Calculated properties

Task: estimate the PBE linear response, Monte Carlo result for KLaRu2O6 (space group R32) (transition: Curie).
Answer: Curie point from linear-response theory 169 K

Q: What does r²SCAN+rVV10 give for cubic Au1 Co2 Nb1 (space group Fm3̄m)?
A: The E_form is -0.06 eV per atom.

Task: estimate the r²SCAN+D3 result for cubic Br2 Hg3 Te2 (space group I2₁3).
Answer: mass per unit volume 7.61 g cm⁻³ and E_hull (compound itself excluded from the hull) -54 meV/atom
Experimentally, it has a density of 7.59 g/cm³ (cubic, calculated from X-ray cell).

Task: estimate the PBE result for tetragonal Ga4 Hf1 (space group P4/mmm).
Answer: E_form -0.28 eV per atom